Computed values

Compound, System, Method, Remark, Result
bare Mo(110), "reaction C4H7O* + H2O → butanal + OH* at a full inhibitor layer of butanal (bound by butanal → C4H7O* + ½ H2; 5.9 per nm²), 1.54 nm² cell", optB88-vdW//r²SCAN+rVV10, r2SCAN+rVV10 missed its lab check on layers' densities and losses; the reference surface relaxed to a lower form, "energy change of reaction from isolated reactants to adsorbed products -0.59 eV; ΔE_rxn (separated reactants → separated products) 0.19 eV; ΔE_rxn (separated reactants → separated products, surface annealed) 0.12 eV; desorption energy of the gaseous by-product 0.78 eV"
Ru(0001) (clean surface), "reaction Ru(C6H6)(chd) → Ru(chd)* + C6H6* (Ru(C6H6)(chd) = (benzene)(1,3-cyclohexadiene)ruthenium) at a full inhibitor layer of (dimethylamino)trimethylsilane (bound by SiMe3(NMe2) → SiC5H14N* + ½ H2; 1.9 per nm²), 1.57 nm² surface unit cell", optB88-vdW//r²SCAN+rVV10, "not checked against measurements; the inhibitors move aside, over an unknown barrier", energy change of reaction from isolated reactants to adsorbed products -0.96 eV
reaction C2H5* → C2H4* + H* on Al-terminated θ-CuAl2(001) precovered with 4.1 C2H5 per nm², 1.46 nm² surface supercell, r²SCAN+rVV10//rev-vdW-DF2, not checked against measurements; the surface itself rearranges, reaction energy for separately adsorbed reactants and products 0.11 eV
elementary step Ti(CH₃)(NH₃)Cl₃* → Ti(CH₃)Cl₃* + NH₃* on TiN(100) with mixed N/Ti termination, -, optB88-vdW//rev-vdW-DF2, this method puts whole depositions too far uphill, reaction energy for separately adsorbed reactants and products 0.00 eV
Y₂O₃ in non-crystalline form, "reaction Y-O + HF → Y-F + H-O of one molecule with one Y-O bond, one 3.91 Å bond, chosen for its low-lying saddle point, between the attacked Y (bonded to 5 O) and the leaving O (bonded to 3 Y, at 81°, 89° and 136° to the bond)", PBE0-D3(BJ) on r²SCAN+rVV10 geometries, the same calculation in r2SCAN+rVV10 missed its lab check on reaction energies; a learned potential made the glass; other bonds change too; the search is unsure in glasses with a metal; the molecule falls apart with no barrier; the attacked bond doesn't fully break; counted from a lower form of the glass, "reaction energy ΔE referenced to the isolated molecule and the bare glass, negative if favorable -1.95 eV"
F loss from SiHF* to give SiH* and F* on the Si-terminated (101̄1) facet of hexagonal-phase MoSi₂, -, rev-vdW-DF2, not checked against measurements, reaction energy for separately adsorbed reactants and products -0.17 eV
"TiSi₂(131) surface step SiBrI₂(ad) → SiBrI(ad) + I(ad) (Strukturbericht C54, Si/Ti-terminated, cell edges a < b < c)", -, RPBE//rev-vdW-DF2, not checked against measurements; a bond is so stretched that an adsorbate may be little more than its pieces, reaction energy for separately adsorbed reactants and products -1.17 eV
the reaction Zn(C2H5)(hfac)* → Zn(C2H5)* + hfac* on Rh(111), hfac: hexafluoroacetylacetonate, optB88-vdW//rev-vdW-DF2, this method puts whole depositions too far uphill, reaction energy for separately adsorbed reactants and products 0.14 eV
hydroxylated α-cristobalite SiO₂(101) with 4.9 single silanols per nm², "reaction O-Zr(C5H5)(NMe2)2* → O-ZrH(C5H5)(NMe2)* + MeN=CH2 (β-hydride elimination; following O-H* + ZrCp(NMe2)3 → O-Zr(C5H5)(NMe2)2* + HNMe2; the grafted Zr is bonded to one O of the surface), surface cell area 1.63 nm²", r²SCAN+rVV10, not checked against measurements, "energy change of reaction, final state = separated products 2.45 eV; ΔE_r at the best site identified, products at infinite separation 2.35 eV; reaction energy to the adsorbed products, before desorption 1.76 eV; desorption energy of the gaseous product 0.69 eV"
"loss of one F atom from adsorbed SiFCH₃ to the Co/Si-terminated CoSi(100) surface, leaving SiCH₃* and F*", -, rev-vdW-DF2, not checked against measurements, reaction energy for separately adsorbed reactants and products 0.27 eV
CH₃C(O)CHCHCHCH + O → CH₂C(O)CHCHCHCH + OH reaction with all species adsorbed on Ir(211), -, rev-vdW-DF2, not checked against measurements, reaction energy for separately adsorbed reactants and products -0.35 eV
AlN(0001) with θ(NH₂) = 0.75 and θ(NH₃) = 0.25 per top-layer Al atom, "reaction N-H* + Ru(C6H6)(chd) → N-Ru(C6H6)(chd·H)* (Ru(C6H6)(chd) = (benzene)(1,3-cyclohexadiene)ruthenium), 1.00 nm² surface unit cell", r²SCAN+rVV10, not checked against measurements; includes a surface proton's move; the polar slab has an unscreened field, "ΔE_rxn (separated reactants → adsorbed products, surface annealed) 0.63 eV"
CH₃NHCH₂(ads) → CH₃NHCH(ads) + H(ads) on the Co(0001) surface, -, r²SCAN+rVV10//rev-vdW-DF2, not checked against measurements, reaction energy for separately adsorbed reactants and products -0.06 eV
W(110) (clean surface), "reaction [C2H5O]* + HfCp2Me2 → Me* + [C2H5O]Hf(C5H5)2Me (HfCp2Me2 = bis(cyclopentadienyl)dimethylhafnium) at a full inhibitor layer of ethanol (bound by EtOH → C2H5O* + ½ H2; 6.7 per nm²), less one molecule per cell,, 1.48 nm² surface unit cell", r²SCAN+rVV10, not checked against measurements; the reference layer relaxed to a lower form, energy change of reaction from isolated reactants to adsorbed products -0.88 eV
amorphous Al₂O₃ surface with an OH density of 7.2 nm⁻², "reaction [C5H7O2]* + Mo(MeCp)(CO)2(NO) → [C5H7O2]Mo(MeCp)(CO)(NO)* + CO (Mo(MeCp)(CO)2(NO) = dicarbonyl(methylcyclopentadienyl)(nitrosyl)molybdenum) at a full inhibitor layer of acetylacetone (enol) (bound by Hacac + OH* → C5H7O2* + H2O; 3.6 per nm²), less one molecule per cell,, 1.11 nm² surface unit cell", HSE06-D3(BJ)//r²SCAN+rVV10, not checked against measurements; one patch of a glass that a learned potential made; the slab has a lower form, energy change of reaction from isolated reactants to adsorbed products 1.50 eV; ΔE_rxn (separated reactants → separated products) 1.45 eV
reaction C2H2* → 2 CH* on Mo/N-terminated β-Mo2N(001), -, RPBE//rev-vdW-DF2, not checked against measurements, reaction energy for separately adsorbed reactants and products -1.07 eV
otherwise H-covered Si(001)-2×1, "reaction SiH2CH3* + H* → SiH2* + CH4(g) (elimination from an adsorbed fragment; the group's CH3 leaves with the other site's H) at the two atoms of one dimer (Si-SiH2CH3 and Si-H), 2.36 nm² cell", RPBE//r²SCAN+rVV10, not checked against measurements; the path's product lies well above the lowest, "energy change of reaction, final state = separated products 2.04 eV; reaction energy to the adsorbed products, before desorption 2.08 eV; desorption energy of the gaseous product -0.04 eV"
amorphous HfO₂ surface with an OH density of 6.7 nm⁻², "reaction O-H* + GeH4 → O-GeH3* + H2, 1.19 nm² surface unit cell", r²SCAN+rVV10, not checked against measurements; one patch of a glass that a learned potential made, energy change of reaction from isolated reactants to adsorbed products 0.13 eV; ΔE_rxn (separated reactants → separated products) 0.21 eV; desorption energy of the gaseous by-product 0.09 eV
transfer of N(CH₃)₂ from adsorbed Ta(N(CH₃)₂) onto the Si-terminated TaSi₂(101̄2) surface leaving Ta as an adatom, -, optB88-vdW//rev-vdW-DF2, this method puts whole depositions too far uphill, reaction energy for separately adsorbed reactants and products 0.67 eV
surface reaction cyclo[CCCHCHCH]* → CCHCHCHC* over the Al/Ni-terminated (110) plane of NiAl, -, r²SCAN+rVV10//rev-vdW-DF2, not checked against measurements, reaction energy for separately adsorbed reactants and products -0.18 eV
otherwise H-terminated Ge(110), "reaction GeH2(g) → GeH2* (addition to dangling bonds; the Ge atom bridges the two sites) at two bonded surface atoms (bare Ge and bare Ge), surface cell area 1.36 nm²", r²SCAN+rVV10, not checked against measurements, E_rxn (product vs. separated reactants) -2.28 eV
a-Si₃N₄ with 4.3 NH₂/nm² and 4.3 NH/nm², "reaction [C5H7O2]* + Mo(PhEt)2 → [C5H7O2]Mo(PhEt)* + PhEt (Mo(PhEt)2 = bis(ethylbenzene)molybdenum) at a full inhibitor layer of acetylacetone (enol) (bound by Hacac + NH2* → C5H7O2* + NH3; 3.4 per nm²), less one molecule per cell,, 1.16 nm² surface unit cell", HSE06-D3(BJ)//r²SCAN+rVV10, not checked against measurements; its edge-sharing tetrahedra may be unusually reactive; one patch of a glass that a learned potential made; the slab has a lower form, ΔE_rxn (separated reactants → separated products) 0.54 eV
the reaction CH3C(CH3)NCCH2* → CH3C(CH2)NCCH2* + H* on Si-terminated NiSi2(111), -, r²SCAN+rVV10//rev-vdW-DF2, not checked against measurements, reaction energy for separately adsorbed reactants and products -0.05 eV
amorphous HfSiO4, "reaction Si-O + H2 → Si-H + H-O of one molecule with one Si-O bond, at one 1.59 Å bond picked for a low transition state, with the attacked Si bonded to 4 O, and the leaving O to 1 Si and 1 Hf at an angle of 103° to the bond", r²SCAN+rVV10, this method missed its lab check on reaction energies; a learned potential made the glass; other bonds change too; the search is unsure in glasses with a metal; the attacked bond doesn't fully break, "reaction energy ΔE referenced to the isolated molecule and the bare glass, negative if favorable 0.52 eV"